monoclinic hafnium oxide (space group P2_1/c, #14), Lu replacing Hf, charge 0, spin 1/2, about C1 symmetry, nucleus: Hf with 7 O at 2.04 to 2.20 Å, 2.11 Å from the atom with the most spin by HSE (remark: a lower, rearranged state exists; the isotropic part lacks core polarization) -> isotropic ¹⁷⁷Hf hyperfine coupling a -19.9 MHz, axial ¹⁷⁷Hf hyperfine coupling b (A∥ = a + 2b) -0.77 MHz
HfZrO4 (HZO) (space group Pc, #7), pair made of an interstitial H atom and Si replacing Hf, polar orthorhombic phase, Hf and Zr in alternate (001) planes, charge 0, spin 1/2, about C1 symmetry, nucleus: Hf with 7 O at 2.09 to 2.28 Å, 3.17 Å from the atom with the most spin by PBEsol on HSE06 geometries (remark: this charge is never the stable one; the isotropic part lacks core polarization) -> isotropic ¹⁷⁷Hf hyperfine coupling a 5.23 MHz, axial ¹⁷⁷Hf hyperfine coupling b (A∥ = a + 2b) 0.57 MHz